DFT results

tetragonal Bi2GeTe4 (I-4m2) by MACE-MPA-0 (machine-learned potential) => formation enthalpy -0.11 eV per atom; vs expt.: Bi2GeTe4 (R-3m): formation enthalpy = -114 kJ/mol
hexagonal NbNi7 (P-6m2) by mBEEF (remark: doubtful: it includes the strain energy of another functional's geometry) => formation enthalpy -0.06 eV per atom
tetragonal BaCaOSb2Sr2 (I4mm) by HSE06 (remark: doubtful: it includes the strain energy of another functional's geometry) => formation enthalpy -1.69 eV per atom
Zr2BiAs (R-3m) by r2SCAN => formation enthalpy -0.88 eV per atom
monoclinic BiKSTe (Cm) by r2SCAN => formation enthalpy -0.74 eV per atom
orthorhombic Au3Ga (Immm) by PET-OMat-S (machine-learned potential) => formation enthalpy -0.11 eV per atom
tetragonal Co4Ga5Mn (P4/mmm) by optPBE-vdW (remark: doubtful: it includes the strain energy of another functional's geometry) => formation enthalpy -0.19 eV per atom
ScTaO4 (Cmmm) by LDA (remark: doubtful: it includes the strain energy of another functional's geometry) => formation enthalpy -3.54 eV per atom
orthorhombic NiSi2Sr (Cmcm) by RPA@r2SCAN => formation enthalpy -0.46 eV per atom
orthorhombic O3PtSr (Imma) by MACE-MPA-0 (machine-learned potential) => formation enthalpy -1.59 eV per atom
hexagonal Bi2FeNb6 (P-62m) by LDA (remark: doubtful: it includes the strain energy of another functional's geometry) => formation enthalpy 0.08 eV per atom
cubic Ag3Nb (Fm-3m) by RPA@r2SCAN => formation enthalpy 0.35 eV per atom